Compound & Symmetry & Case & Theory & Result \\
\hline
Pb2Hg2S3Se & R3m & - & r²SCAN+rVV10 & electron effective mass 0.21 m_e \\
K3TaO8 & I-42m & - & SevenNet-l3i5+D3(BJ) (machine-learned potential) & V/N 15.3 Å3/atom \\
TiRuTe & F-43m & - & DFT (r2SCAN) & V/N 18.9 Å3/atom \\
wurtzite Si0.5Ge0.5 & - & - & DFT-PBE & V/N 21.9 Å3/atom \\
Mn2NCl & P-4m2 & - & MACE-MPA-0 (machine-learned potential) & Hill-averaged shear modulus GH 20.80 GPa; Young's modulus (Voigt–Reuss–Hill average) 56.73 GPa; elastic stiffness constant C11 120.6 GPa; elastic stiffness constant C12 37.16 GPa; elastic stiffness constant C13 34.95 GPa; elastic stiffness constant C33 177.2 GPa \\
Hf2VCN2 & P3m1 & - & PET-OMAD-S (machine-learned potential) & Hill-averaged shear modulus GH 157.8 GPa; Young's modulus (Voigt–Reuss–Hill average) 390.7 GPa; elastic stiffness constant C11 446.2 GPa; elastic stiffness constant C12 137.3 GPa; elastic stiffness constant C13 164.2 GPa; elastic stiffness constant C33 414.2 GPa \\
GeSi11C2 & R3m & - & PET-OMat-S (machine-learned potential) & K0 94 GPa \\
HfSnS4 & P3m1 & +0.75% shear strain between [1-100] and [11-20] & r²SCAN+D3(BJ) & strain energy per atom 0.249 meV/atom; shear stress component 0.420 GPa \\
hexagonal GaN & - & under biaxial strain of +1.5% in the (11-20) plane & SCAN & strain energy per atom 6.544 meV/atom; mean biaxial stress (tension positive) 5.532 GPa \\
Cu4CoPtNi2 & P4/mmm & - & MACE-MPA-0 (machine-learned potential) & V/N 12.1 Å3/atom \\
PbSi2Ge3 & C222 & - & DFT (LDA) & density of states within about 0.4 eV of the Fermi energy 0.094 states/eV per atom \\
wurtzite GaAs & P6_3mc & - & DFT-PBE & min. optical phonon freq. at Γ (imag. as negative) 56.14 cm-1 \\